compound  space group  system  method  remark  mean electron mass [electron masses]
ordered PbSbO2I0.5Cl0.5  Amm2  -  LDA  -  0.31
ordered BiSbS1.5Se1.5  Pmc21  nanosheet, 2-layer  HISS  -  0.23
SnS2  R-3m  sheet, 2 layers  PBEsol+D3(BJ)  -  0.36
InGa2P2Sb  Cm  -  PBEsol  -  0.05
Cs3IrH6  Fm-3m  -  LDA  -  0.50
ThCaI6  C2/m  -  HSE06+D3(BJ)  -  0.76
PtSnSe4  C2/m  -  r²SCAN+rVV10  -  0.34
ordered Al0.5Ga0.5PTe2Se2  P1  -  WC  doubtful: it relaxed to a cell whose proportions differ from the given one's by over 8%  0.65
ordered InSe0.5S0.5  P2/m  -  r²SCAN  doubtful  0.31
Sc4C3  I-43d  -  r²SCAN  -  0.19
ordered BaSi0.25Ge0.75N2  P-4  -  r²SCAN  -  0.97
NbBi2NaO6  P21/c  -  GAM  -  1.02
Hg3CdBeS5  P1  -  r²SCAN  -  0.12
CsAsH  C2/m  -  LDA  doubtful: the gap is so narrow that the bands may be inverted  0.39
ScCuOS  R-3m  -  LDA  -  1.30
Al4S4TeSe  Cm  -  TASK  -  0.74